Calculated properties

* F-terminated monoclinic HfO2(001) (7.6 bridging F/nm²), surface Hf atom (bonded to 4 O and 2 F, and to N of the adsorbate; 0.9 Å below the adsorbate-free surface's top heavy atom; one of 2 alike) beside intact adsorbed Hf(NMe2)4, coverage 0.95 per nm²: r2SCAN on r2SCAN+rVV10 geometries (remark: one of several forms of this termination; the surface is metastable, as it has a lower form) Bader charge of Hf (ground state) 2.65 e, Bader charge of Hf (with the core hole, counting its charge) 2.78 e, range of the initial-state Hf 4f7/2 shifts over the like atoms (highest less lowest) 0.28 eV